| formula | system | functional | remark | theoretical intrinsic coercivity from the steepest slope of the polarization-reversal path, forward [MV/cm] | intrinsic coercive field from the maximum slope of the switching path, backward [MV/cm] |
|---|---|---|---|---|---|
| wurtzite BeO alloyed with Mg at 16.7% of the cation sites | stress-free, one quasi-random Be40Mg8O48 cell, uniform polarization reversal through the layered hexagonal structure | r²SCAN+rVV10 | this method missed its lab check; real films switch at far lower fields | 40.4 | 40.5 |
| Ge,Ti-codoped polar orthorhombic Hf0.5Zr0.5O2 (Pca2₁) with 6.25% Ge and 6.25% Ti on the cation sites | stress-free, one quasi-random Hf14Zr14Ge2Ti2O64 cell, uniform polarization reversal with the polar and spacer layers swapping roles | r2SCAN | the same calculation in r2SCAN+rVV10 missed its lab check; another path to the same state is lower; real films switch at far lower fields | 4.7 | 6.1 |
| Ca-Zr co-doped wurtzite AlN with 16.7% Ca and 16.7% Zr on the cation sites | (0001) film at -1% biaxial strain, one quasi-random Al32Ca8Zr8N48 cell, uniform polarization reversal through the layered hexagonal structure | PBEsol | the same calculation in r2SCAN+rVV10 missed its lab check; real films switch at far lower fields | 28.1 | 28.4 |
| Pca2₁ Hf0.25Zr0.75O2 with 3.12% Ge on the cation sites | stress-free, one quasi-random Zr24Hf7GeO64 cell, uniform polarization reversal through the tetragonal structure | PBEsol | the same calculation in r2SCAN+rVV10 missed its lab check; real films switch at far lower fields | 9.8 | 9.2 |
| Pca2₁ HfO2 with 12.5% Ce on the cation sites | (001) film at -2% biaxial strain, one quasi-random Hf28Ce4O64 cell, uniform polarization reversal with oxygen crossing the cation planes, through Pbcm | r²SCAN+rVV10 | this method missed its lab check; real films switch at far lower fields | 17.9 | 17.6 |
| polar orthorhombic (Pca21) HfO2 with Gd on 6.25% of the cation sites and F on 3.12% of the anion sites | stress-free, one quasi-random Hf30Gd2O62F2 cell, uniform polarization reversal with the polar and spacer layers swapping roles | r²SCAN+rVV10 | this method missed its lab check; another path to the same state is lower; real films switch at far lower fields | 15.8 | 11.7 |
| Mg-Ge co-doped wurtzite AlN with 25% Mg and 25% Ge on the cation sites | stress-free, one quasi-random Al24Mg12Ge12N48 cell, uniform polarization reversal through the layered hexagonal structure | r²SCAN+rVV10 | this method missed its lab check; real films switch at far lower fields | 33.7 | 31.1 |
| charge-compensated Al/Sc co-doped polar orthorhombic Hf0.5Zr0.5O2 (Pca2_1) with Al on 3.12% and Sc on 3.12% of cation sites and vacancies on 1.56% of O sites | stress-free, one quasi-random Hf15Zr15AlScO63 cell, uniform polarization reversal with the polar and spacer layers swapping roles | PBEsol | the same calculation in r2SCAN+rVV10 missed its lab check; another path to the same state is lower; real films switch at far lower fields | 15.4 | 11.3 |
| Ba,W-codoped polar orthorhombic Hf0.5Zr0.5O2 (Pca2₁) with 6.25% Ba and 6.25% W on the cation sites | stress-free, one quasi-random Hf14Zr14Ba2W2O64 cell, uniform polarization reversal through the tetragonal structure | r2SCAN | the same calculation in r2SCAN+rVV10 missed its lab check; the tetragonal structure is distorted; real films switch at far lower fields | 8.6 | 20.6 |
| Hf0.5Zr0.5O2 (Pca2₁) | (011) film at -1% biaxial strain, one quasi-random Hf16Zr16O64 cell, uniform polarization reversal through the tetragonal structure | r²SCAN+rVV10 | this method missed its lab check; real films switch at far lower fields | 14.4 | 14.7 |
| Pca2₁ ZrO2 with 12.5% Ti on the cation sites | (111) film at -2% biaxial strain, one quasi-random Zr28Ti4O64 cell, uniform polarization reversal with oxygen crossing the cation planes, through Pbcm | PBEsol | the same calculation in r2SCAN+rVV10 missed its lab check; real films switch at far lower fields | 11.5 | 11.1 |
| wurtzite GaN with Mg on 4.17% of the cation sites and Ge on 4.17% of the cation sites | stress-free, one quasi-random Ga44Mg2Ge2N48 cell, uniform polarization reversal through the layered hexagonal structure | r²SCAN+rVV10 | this method missed its lab check; real films switch at far lower fields | 41.2 | 41.4 |